Computed values

1. Au$_{6}$SBr$_{2}$ (space group Pmm2, orthorhombic): r2SCAN+rVV10 atomic volume 23.4 Å^3/atom
2. ZnHgF$_{4}$ (space group Cmmm, orthorhombic): HSE calculated band gap 3.40 eV
3. CsLi3F4 (space group P-62c): GGA-PBE atomic volume 16.1 Å^3/atom
4. cesium tantalate (space group C2/m, monoclinic): r²SCAN theoretical density 6.76 g/cm3, atomisation energy per atom 6.28 eV/atom
5. RbKPb2S3 (space group Cc): HSE06, on the structure from r2SCAN+rVV10, of the electrons alone, at long wavelengths n$_{HSE06}$ 2.136, birefringence at the HSE06 level 0.261
6. GaLa$_{2}$Ge$_{2}$ (space group P4/mbm, tetragonal): r²SCAN enthalpy of formation -0.80 eV/atom
7. RhPS (space group P2$_{1}$3, cubic): GGA-PBE theoretical density 6.00 g/cm3, energy relative to competing phases -172 meV atom⁻¹, atomisation energy per atom 4.83 eV/atom [experiment: RhPS (pyrite type): density = 6.14 g/cm³ (298 K, X-ray density)]
8. iron(II) molybdate (space group P2/c, monoclinic): r2SCAN+U maximum local magnetic moment 3.42 Bohr magnetons, saturation magnetization 0.00 T
9. Sr$_{4}$Ni$_{2}$O$_{11}$P$_{2}$ (space group R$\bar{3}$m, rhombohedral): r²SCAN theoretical density 4.92 g/cm3, energy relative to competing phases 71 meV atom⁻¹, atomisation energy per atom 5.52 eV/atom
10. FeCsO$_{2}$ (space group P2$_{1}$2$_{1}$2$_{1}$, orthorhombic): r²SCAN enthalpy of formation -1.79 eV/atom
11. Ru$_{2}$ClF$_{5}$ (space group C2, monoclinic): HSE Heyd–Scuseria–Ernzerhof (HSE06) energy gap E$_{g}$ 1.82 eV
12. W$_{2}$NbO$_{3}$ (space group P4/mmm, tetragonal): r²SCAN B$_{0}$ 298 GPa
13. Mn$_{2}$K$_{3}$Si$_{2}$O$_{8}$ (space group C2, monoclinic): GGA-PBE theoretical density 2.78 g/cm3, energy relative to competing phases 56 meV atom⁻¹, atomisation energy per atom 5.06 eV/atom, electronic density of states at the Fermi level N(E$_{F}$) 0.59 per eV per atom
14. WTe2 (space group R3m): r2SCAN+D4 theoretical density 9.30 g/cm3, energy relative to competing phases 35 meV atom⁻¹ [experiment: WTe2 (Pmn21): density = 9.4 g/cm³]
15. BeFe$_{4}$P (space group P$\bar{3}$m1, trigonal): r²SCAN magnetic moment per atom 1.37 μB/atom
16. Ca3WO6 (space group R-3): HSE calculated minimum direct energy gap 4.90 eV
17. Sc$_{2}$BaF$_{8}$ (space group Fm$\bar{3}$m, cubic): HSE calculated minimum direct energy gap 8.73 eV
18. AlTlRb$_{2}$F$_{6}$ (space group Fm$\bar{3}$m, cubic): r2SCAN0 enthalpy of formation -3.25 eV/atom
19. Ru$_{2}$CsP$_{2}$ (space group I4/mmm, tetragonal): GGA-PBE theoretical density 5.65 g/cm3, atomisation energy per atom 4.88 eV/atom, electronic density of states at the Fermi level N(E$_{F}$) 0.50 per eV per atom
20. Ni$_{3}$Nb$_{2}$Si (space group P6$_{3}$/mmc, hexagonal): r²SCAN magnetic moment per atom 0.51 μB/atom
21. IrPtF$_{8}$ (space group C2, monoclinic): r²SCAN calculated band gap 0.42 eV
22. Al$_{2}$H$_{3}$P$_{3}$O$_{12}$ (space group P1, triclinic): r²SCAN enthalpy of formation -2.34 eV/atom
23. TiLaSbO (space group P4/nmm, tetragonal), nonmagnetic calculation: r2SCAN+rVV10 theoretical density 6.29 g/cm3, atomisation energy per atom 5.74 eV/atom, electronic density of states at the Fermi level N(E$_{F}$) 0.71 per eV per atom
24. MoSbCl$_{8}$ (space group P2, monoclinic): r2SCAN+U+rVV10 theoretical density 3.25 g/cm3, energy relative to competing phases 66 meV atom⁻¹